formula & symmetry & case & theory & result \\
\hline
beta-Si3N4 & P63/m & C on N's site next to Ge on Si's site, charge +1, C1 symmetry & PBEsol at r2SCAN's lattice & length of the defect's C-N bond 1.624 Å \\
bare Ru(0001) & - & C atom (bonded to 2 N, and to 3 Ru of the surface) of intact adsorbed 1,3-dimethylimidazol-2-ylidene, coverage 0.99 per nm² & r2SCAN+rVV10 & d_C-N 1.46 Å; d_min(C_ads–Ru_surf) 2.12 Å; maximum C–Ru bond distance to the substrate 2.35 Å; height relative to the topmost heavy atom of the surface before adsorption 1.6 Å \\